Simulation summary

HfO2 (P21/c), baddeleyite structure, axes a < b < c, β = 100°, in tension along [010], other stresses relaxed / DFT-r2SCAN (remark: not checked against measurements) / engineering strain at the peak of the tensile stress–strain curve 10.9 %
CSi (F-43m), stretched along [111], otherwise unconstrained / RPBE (remark: not checked against measurements) / engineering strain at the peak of the tensile stress–strain curve 15 %
NNb (Fm-3m), stretched along [111], otherwise unconstrained / DFT-PBEsol (remark: not checked against measurements; in r2SCAN the structure is unstable, or nearly so, even before it's strained; another distortion may set in much earlier; earlier instabilities weren't tested) / engineering strain at the peak of the tensile stress–strain curve 52.5 %
NTi (Fm-3m), stretched along [210], otherwise unconstrained / DFT-PBEsol (remark: not checked against measurements; in r2SCAN an instability sets in before the peak) / engineering strain at the peak of the tensile stress–strain curve 16.1 %
O<sub>2</sub>Si (P3<sub>1</sub>21), trigonal α-quartz lattice, stretched along [10-11], other strains unconstrained / RPBE (remark: not checked against measurements; the indices depend on the axes' setting, which may be turned 180° about c from the usual one) / engineering strain at the peak of the tensile stress–strain curve 28.6 %
NTa (Fm-3m), stretched along [111], otherwise unconstrained / DFT-r2SCAN (remark: not checked against measurements; in r2SCAN the structure is unstable, or nearly so, even before it's strained; another distortion may set in much earlier; earlier instabilities weren't tested) / engineering strain at the peak of the tensile stress–strain curve 52.5 %
C (Fd-3m), stretched along [211], otherwise unconstrained / DFT-r2SCAN (remark: not checked against measurements) / engineering strain at the peak of the tensile stress–strain curve 12.5 %
Al (Fm-3m), stretched along [210], otherwise unconstrained / DFT-r2SCAN (remark: not checked against measurements) / engineering strain at the peak of the tensile stress–strain curve 12.5 %
Ge (Fd-3m), in tension along [111], other stresses relaxed / DFT-PBEsol (remark: not checked against measurements) / engineering strain at the peak of the tensile stress–strain curve 18.7 %
CdTe (F-43m), stretched along [111], otherwise unconstrained / DFT-PBEsol (remark: not checked against measurements) / engineering strain at the peak of the tensile stress–strain curve 16.5 %
Si<sub>2</sub>Ti (Fddd), C54 cell with b < a < c, [110] tension with full relaxation of lateral and shear stresses / DFT-r2SCAN (remark: not checked against measurements) / engineering strain at the peak of the tensile stress–strain curve 14.6 %
O<sub>3</sub>SrTi (Pm-3m), cubic perovskite structure, in tension along [100], other stresses relaxed / DFT-PBEsol (remark: not checked against measurements; in r2SCAN the structure is unstable, or nearly so, even before it's strained; earlier instabilities weren't tested) / engineering strain at the peak of the tensile stress–strain curve 22.5 %